Simulation summary

- YSc2Hf3N6 (C2/m): DFT-PBEsol DOS near EF (about ±0.4 eV) 0.233 states/eV per atom
- Si2CGe (Cmm2), under uniaxial strain of +3% in the [001] direction: DFT-r2SCAN DOS near EF (about ±0.4 eV) 0.048 states/eV per atom, E_strain 7.627 meV per atom, stress along the uniaxial loading direction (positive for tension) 5.437 GPa
- NiAl2 (I4/mcm): WC DOS near EF (about ±0.4 eV) 0.406 states/eV per atom
- Pd2ScSb (Immm): PBEsol+SOC DOS near EF (about ±0.4 eV) 0.283 states/eV per atom, ΔE relative to Fm-3m -13.16 meV per atom
- GaFe2La (P6_3/mmc), spin polarisation off: DFT-PBEsol DOS near EF (about ±0.4 eV) 1.273 states/eV per atom, total energy with respect to the ferromagnetically initialised solution 80.67 meV per Fe atom
- In2Sb4N3P3 (P3m1), in the unit cell of Ga2Sb4N3P3: TASK DOS near EF (about ±0.4 eV) 0.332 states/eV per atom
- CoCu11 (C2/m), +4.5% biaxial strain in the (010) plane: DFT-r2SCAN DOS near EF (about ±0.4 eV) 0.340 states/eV per atom, degree of spin polarisation around EF -13.62 %, largest local magnetic moment (spin contribution) 1.932 μ_B, E_strain 38.08 meV per atom, average in-plane normal stress (+ tensile, − compressive) 10.93 GPa
- PbSnCu8Pt6 (P-1): BEEF-vdW DOS near EF (about ±0.4 eV) 0.334 states/eV per atom
- Ni8PtFeMn2 (Cm), +1.6% equibiaxial strain in (100), other strain components zero: DFT-HSE06 DOS near EF (about ±0.4 eV) 0.212 states/eV per atom, degree of spin polarisation around EF -0.89 %, largest local magnetic moment (spin contribution) 3.960 μ_B
- Co6HfGe6 (P6/mmm), biaxial ε∥ = +0.8%, (10-10) plane: DFT-PBEsol DOS near EF (about ±0.4 eV) 0.717 states/eV per atom, E_strain 2.127 meV per atom, average in-plane normal stress (+ tensile, − compressive) 3.302 GPa
- ordered Hf0.25Zr0.25Ti0.5Si2 (Pm), biaxial ε∥ = +1.6%, (100) plane: LAK DOS near EF (about ±0.4 eV) 0.259 states/eV per atom
- GaIn2As3 (C2/m): r2SCAN-L DOS near EF (about ±0.4 eV) 0.310 states/eV per atom